{"formula": "Ca4Ti3O10", "sg": "P21/c", "xc": "HSE06 on r2SCAN+rVV10 geometries", "remark": "the Ruddlesden-Popper cell can't hold tilts that may lower it", "calculated band gap [eV]": 4.03}
{"formula": "GeAsSe", "sg": "Pnna", "case": "interstitial Si", "xc": "r2SCAN+rVV10 with HSE06 band edges", "remark": "a lower state may be missing; the guest may have taken a host atom's site; such peaks were too low in GaN", "emission peak if radiative (electron capture at charge +1) [eV]": 1.06}
{"formula": "rutile O2Ti", "sg": "P4_2/mnm, tetragonal", "case": "pair made of H at an interstitial site and H at an interstitial site (H_i–H_i), charge +1, spin 1/2, about C1 symmetry, nucleus: Ti with 6 O at 1.99 to 2.04 Å, with the most spin", "xc": "HSE06", "remark": "hardly checked against measurements for such a metal; this charge is never the stable one; much of the isotropic part may be the PAW potential's error; the orbital term is left out, and may be large", "principal ⁴⁷Ti hyperfine value (smallest in size) [MHz]": 11.2, "principal ⁴⁷Ti hyperfine value (middle in size) [MHz]": 21.6, "principal ⁴⁷Ti hyperfine value (largest in size) [MHz]": 56.1, "core-polarization part of the isotropic ⁴⁷Ti hyperfine coupling [MHz]": 47.5}
{"formula": "the gas-phase ion-pair formation e⁻ + Al(CH2SiMe3)Cl2 → Al(CH2SiMe3)Cl⁺ (rearranged) + Cl⁻ + e⁻", "xc": "B2GP-PLYP-D3(BJ)//ωB97X-D3(BJ)", "remark": "not checked against measurements", "thermochemical threshold energy at 0 K [eV]": 7.82}
{"formula": "Ru", "sg": "P6_3/mmc, hexagonal", "case": "substrate-free layer, 1.35 nm thick, parallel to the (11-20) plane, 10 atomic layers, 300 K, current along [0001]", "xc": "PBEsol on rescaled r2SCAN geometries", "remark": "not checked against measurements; functionals differ widely on its moments", "ballistic conductance per width (Fermi level shifted by -0.2 eV) [G₀/nm]": 19.8, "ballistic conductance per width (Fermi level shifted by -0.1 eV) [G₀/nm]": 20.0, "ballistic conductance per width (Fermi level shifted by +0.1 eV) [G₀/nm]": 19.2, "ballistic conductance per width (Fermi level shifted by +0.2 eV) [G₀/nm]": 21.6}
{"formula": "amorphous InGaZnO_x (In/Ga/Zn molar ratio 2/2/1)", "case": "In atom (bonded to 6 O; 2.60 Å from the defect) at interstitial H (charge +1; as a hydroxyl; nearest metals In at 2.6 Å, Ga at 2.6 Å, In at 2.7 Å, Ga at 2.7 Å and Ga at 3.0 Å)", "xc": "HSE06 on r2SCAN geometries", "remark": "such values missed their lab check, which had only other elements; a learned potential made the glass", "quadrupole coupling C_Q of ¹¹⁵In [MHz]": 352}
{"formula": "one tantalum atom incorporated on the platinum sublattice of PtSi at 4.0 Å below the silicon-terminated (011) face", "case": "axes b < a < c", "xc": "r2SCAN+rVV10 on rescaled rev-vdW-DF2 geometries", "remark": "the same calculation in rev-vdW-DF2 missed its lab check on pure metals", "substitution energy (Ta taken from solid Ta, Pt returned to solid Pt) [eV]": 1.18}
{"formula": "Ag(111)–Rh(111) junction of two fcc metals", "case": "listed from the bottom up, matched at 13:16 surface cells, strained by up to 1.4%, each crystal's close-packed rows turned from the last one's by 14°", "xc": "r2SCAN", "remark": "an idealized interface", "interlayer spacing (between the lower Ag and the upper Rh) [Å]": 2.46, "shortest Ag-Rh distance (between the lower Ag and the upper Rh) [Å]": 2.64}
{"formula": "GaInO4Zn", "sg": "P2/m, monoclinic", "case": "pair made of an O vacancy defect and a Si-on-Ga substitution (VO–SiGa), with its cations ordered, on the O site with 2 Ga + 2 Zn neighbours at a mean 1.99 Å, net spin 1 μB at charge +2 and 0 μB at charge +1, in a metastable form at charge +2", "xc": "DD-r2SCAN", "remark": "one charge is never the lowest (negative U); the pair isn't bound at some charges; such barriers missed their lab check, and real ones can be far lower", "Marcus capture barrier (electron capture at charge +2) [eV]": 0.03, "classical capture barrier from the configuration-coordinate curves (hole capture at charge +1) [eV]": 0.21, "Marcus capture barrier (hole capture at charge +1) [eV]": 0.20}
{"formula": "gas-phase reaction Rh(C5Me5)(chd) → Rh(C5Me5) + chd", "case": "chd: 1,3-cyclohexadiene", "xc": "a collision-limit estimate on PBE0-D3(BJ)", "remark": "not checked against measurements", "log10 of an upper bound on the high-pressure rate constant in s⁻¹ (200 °C)": -17.4, "log10 of an upper bound on the high-pressure rate constant in s⁻¹ (300 °C)": -10.7, "log10 of an upper bound on the high-pressure rate constant in s⁻¹ (400 °C)": -6.1}
{"formula": "m-Hf0.5Zr0.5O2 (111) slab in vacuum (P21/c, 5 cation layers)", "case": "Hf and Zr in alternate planes, with 3 HCl taken up on each face per 49 Å² cell", "xc": "r2SCAN+rVV10", "remark": "not checked against measurements; sensitive to the arrangement of H", "mean bond length of Cl bound to 1 cation (at the face with the higher vacuum level) [Å]": 2.47, "mean Bader charge of Cl bound to 1 cation (at the face with the higher vacuum level) [e]": -0.66, "mean bond length of O bound to 3 cations (at the face with the higher vacuum level) [Å]": 2.09, "mean Bader charge of O bound to 3 cations (at the face with the higher vacuum level) [e]": -1.30, "mean bond length of O bound to 4 cations (at the face with the higher vacuum level) [Å]": 2.20, "mean Bader charge of O bound to 4 cations (at the face with the higher vacuum level) [e]": -1.35}
{"formula": "2H-MoS2", "case": "Ag at an interstitial site (Ag_i)", "xc": "HSE06", "remark": "a lower state may be missing; this method missed its lab check", "highest stable charge [e]": 1, "lowest stable charge [e]": 0.00}